TiWO₅ (I4mm, #107) by PBE (remark: doubtful) -> electron band mass 0.38 m0